First-principles data

Crystal; Space group; System; Theory; Remark; Result
Ga5Al2P3Sb4; R3m, rhombohedral; biaxially strained by +1.5% in the (0001) plane; HSE12s+SOC; -; computed band gap 0.0 eV
Ca2Cu2AsSb; P-6m2, hexagonal; biaxially strained by -1.2% in the (10-10) plane; PBEsol; -; computed band gap 0.0 eV
La2PtCu; Amm2; -1.2% biaxial strain in the (100) plane; MACE-MPA-0 (machine-learned potential); -; "energy relative to the unstrained cell 1.109 meV/atom; mean in-plane stress, positive in tension -0.587 GPa"
CsZnAs; P-6m2, hexagonal; -; PET-OMat-S+D3(BJ) (machine-learned potential); -; "lowest optical phonon at the zone centre (negative if imaginary) 58.77 cm⁻¹; mean lattice thermal conductivity at 300 K 2.882 W/(m K); lattice thermal conductivity across the c axis at 300 K 3.618 W/(m K); lattice thermal conductivity along the c axis at 300 K 1.410 W/(m K); mean lattice thermal conductivity at 300 K with a single isotope of each element 2.917 W/(m K)"
CsYSTe; R3m, rhombohedral; -; PET-OMat-S (machine-learned potential); -; volume 34 Å³/atom
BeMg2Zn2Te5; R3m, rhombohedral; -; r2SCAN; doubtful: two programs disagree under PBEsol; lattice constant c 53.91 Å
Pb4CdTe2Se3; Cm, monoclinic; -; BEEF-vdW; -; hole mass (harmonic mean over directions) 0.390 m_e
AlB2-type ZrB2; -; -2.4% uniaxial deformation along [1-100]; r2SCAN; without LO-TO splitting; highest zone-center phonon 845 cm-1
Au5AgAl; P4/mmm, tetragonal; -; HSE06; doubtful; density of states within about 0.2 eV of the Fermi level 0.258 states/eV per atom
BaZrPt; P4/nmm; -; PBEsol; without LO-TO splitting; highest zone-center phonon 209 cm-1
Mg2Zn3S2Te3; Imm2, orthorhombic; -; LDA; doubtful: it includes the strain energy of another functional's geometry; formation energy -0.7 eV/atom
CdIr2Sn2; P-3m1, trigonal; +3% biaxial (0001) strain at constant perpendicular cell length; PBEsol; -; "density of states within about 0.2 eV of the Fermi level 0.515 states/eV per atom; energy relative to the unstrained cell 29.26 meV/atom; mean in-plane stress, positive in tension 7.499 GPa"